First-principles data

Formula & Case & Theory & Remark & Bond distance of the new Zr-O bond in the final state [angstrom] \\
\hline
TiN(111), with a full layer of O in the places of the next N, and H on one O in three & reaction O-H* + Zr(NMe2)4 → O-Zr(NMe2)3* + HNMe2 (with further changes of bonds; Zr(NMe2)4 = tetrakis(dimethylamido)zirconium), 0.93 nm² cell & r²SCAN+rVV10 & other bonds change too & 2.16 \\